SevenNet-0 (machine-learned potential) run on ZnCdNF (#156) finished: shear modulus (Hill average) = 14.98 GPa, Young's modulus (Hill average) = 39.27 GPa, elastic constant C11 = 107.1 GPa, elastic constant C12 = 61.16 GPa, elastic constant C13 = 11.56 GPa, elastic constant C33 = 26.22 GPa